First-principles data

Crystal; Space group; System; Functional; Remark; Result
amorphous InGaZnO4 (cooled at 3 K/ps); -; "O atom (bonded to 3 Ga; 2.99 Å from the defect) at an O vacancy with one H 2.2 Å away (charge -1; as H on metal; the missing O was bonded to 1 In, 1 Ga and 2 Zn; the metals nearest to the vacant site are Ga at 1.7 Å, Zn at 1.8 Å, Zn at 2.3 Å, In at 2.4 Å and Zn at 2.9 Å)"; r2SCAN; "not checked against measurements; a learned potential made the glass; metals trap two of the electrons, and in HSE06 such forms are almost never as stable as charge +1; without the cell's charged background, about 0.2 eV higher per unit of positive charge; with the core hole its sign may differ"; "initial-state oxygen 1s core-electron binding energy minus its mean value in the film without defects -0.26 eV; initial-state O 1s core-level binding energy shift relative to the same atom in the defect-free structure -0.07 eV"
baddeleyite-type hafnium(IV) oxide; -; C_O–Sc_Hf pair, charge 0, spin 1/2, on the O site with 3 Hf at a mean 2.08 Å, about C1 symmetry, nucleus: Sc with 6 O at 2.11 to 2.22 Å and 1 C at 2.29 Å, part of the defect, 2.29 Å from the atom with the most spin; HSE06; transition-metal guests' couplings missed their lab check; "⁴⁵Sc hyperfine tensor eigenvalue closest to zero 5.06 MHz; intermediate-magnitude principal value of the ⁴⁵Sc hyperfine tensor 6.64 MHz; largest-magnitude principal value of the ⁴⁵Sc hyperfine tensor 15.1 MHz; core-polarisation contribution to A_iso(⁴⁵Sc) -0.79 MHz"
Mo2C; Pbcn; Sn migration by the vacancy mechanism, on Mo's site, paired with a vacancy of Mo, axes a < c < b; PBEsol on r2SCAN geometries; "not checked against measurements; activation energies built on it missed their lab check"; "Em (3D) 3.99 eV; E_saddle,max (solute hops) − E_min (solute–vacancy pair) 2.28 eV"
θ-aluminum(III) oxide; -; V_O–H_i pair, charge 0, spin 1/2, on the O site with 3 Al at a mean 1.79 Å, about Cs symmetry, nucleus: O with 4 Al at 1.80 to 2.01 Å, 3.43 Å from the atom with the most spin, mean of 2 alike; DD-PBE0 on HSE06 geometries; this charge is never the stable one; "isotropic hyperfine interaction with the oxygen-17 nucleus -12.6 MHz; A_dip(¹⁷O) (A∥ = A_iso + 2A_dip) -2.01 MHz; ¹⁷O CQ -1.15 MHz; spin density integrated over the atom's Voronoi cell 0.013 electrons"
H-saturated Si(100)-2×1 (two H per dimer, one on each Si); -; reaction Si-H* + In(acac)3 → Si-In(acac)2* + Hacac (ligand exchange on a hydrogen-ended surface), 1.18 nm² cell; transition-state theory on HSE06-D3(BJ)//r2SCAN+rVV10 with a ωB97M-V cluster correction; "not checked against measurements; crowded by its periodic images"; "log10(kf/s⁻¹) at 100 °C starting from the adsorbed pre-reaction complex -12.2; log10(kf/s⁻¹) at 200 °C starting from the adsorbed pre-reaction complex -6.9; log10(kf/s⁻¹) at 300 °C starting from the adsorbed pre-reaction complex -3.4; log10(kf/s⁻¹) at 400 °C starting from the adsorbed pre-reaction complex -1.0"
β-Ga2O3; C2/m; Al on Ga's site next to Mg on Ga's site, charge 0, spin 1/2, on the Ga site with 6 O at a mean 2.00 Å and the Ga site with 6 O at a mean 2.00 Å, about C1 symmetry, nucleus: Mg with 6 O at 1.97 to 2.17 Å, part of the defect, 2.17 Å from the atom with the most spin; HSE06; the isotropic part lacks core polarization; "²⁵Mg isotropic hyperfine coupling constant 1.80 MHz; anisotropic ²⁵Mg hyperfine coupling constant b (A∥ = a + 2b) -0.26 MHz"
diamond-cubic Ge; Fd-3m; Cu on Ge's site, at the measured lattice, charge 0, spin 1/2, about Cs symmetry, nucleus: Ge with 4 Ge at 2.44 to 2.45 Å, 3.96 Å from the atom with the most spin, mean of 2 alike; DD-PBE0 on HSE06 geometries; "probably depends on the cell's size; sensitive to the k-mesh"; spin density integrated over the atom's Voronoi cell 0.014 electrons
α-cristobalite SiO2(101) with a single-silanol density of 4.9 nm⁻²; -; "reaction O-InMe(dmp)* + H2O → O-In(OH)(dmp)* + CH4 (co-reactant's ligand exchange; following O-H* + InMe2(dmp) → O-InMe(dmp)* + CH4; the grafted In is bonded to one O of the surface; dmp = 3-dimethylaminopropyl), 1.63 nm² cell"; r2SCAN+rVV10; -; lower limit of the transition-state imaginary vibrational frequency 1151 cm-1
gaseous Pt(CO)2(CNMe); -; name: dicarbonyl(methyl isocyanide)platinum; binary-encounter-Bethe (BEB) theory on G0W0 levels//ωB97X-D3(BJ); not checked against measurements; "Maxwellian electron-impact ionization rate coefficient at Te = 2 eV 9.7e-16 m³/s; Maxwellian electron-impact ionization rate coefficient at Te = 3 eV 6e-15 m³/s; Maxwellian electron-impact ionization rate coefficient at Te = 5 eV 3.2e-14 m³/s; Maxwellian electron-impact ionization rate coefficient at Te = 10 eV 1.5e-13 m³/s"
a-InGaO (In:Ga = 1:2); -; "O atom (bonded to 3 Ga; 3.82 Å from the defect) at an O vacancy (charge 0; the missing O was bonded to 3 Ga; nearest metals Ga at 1.5 Å, In at 2.2 Å, Ga at 2.8 Å, Ga at 2.9 Å and Ga at 3.4 Å)"; HSE06 on r2SCAN geometries; "such values missed their lab check; a learned potential made the glass"; ¹⁷O quadrupole coupling constant (C_Q) 6.00 MHz
aqueous-phase H2F3⁻ attack cleaving the Si–O linkage of a Si(OH)3-OAs(OH)2 cluster representing arsenic-doped oxide; -; 3 further explicit waters, etchant at 1 mol/L, associative path; LC-ωPBE-D3(BJ)/SMD//B3LYP-D4; "this method missed its lab check; in ωB97M-V/SMD it lies below a neighboring minimum, so is no barrier from that side"; Gibbs energy ΔG at 25 °C of transition state 3 (silicon–oxygen bond cleavage accompanied by hydrogen transfer) referenced to infinitely separated reactants 26.2 kJ mol⁻¹
the reaction CH3CH(CH3)OH* → CH3CH(CH3)O* + H* on Ru(0001) precovered with 1.3 cod per nm²; -; 1.59 nm² cell, cod: 1,5-cyclooctadiene; r2SCAN+rVV10//rev-vdW-DF2; the same calculation in rev-vdW-DF2 missed its lab check on clean surfaces' barriers; forward barrier Ea,fwd, referenced to the adsorbed reactant 0.59 eV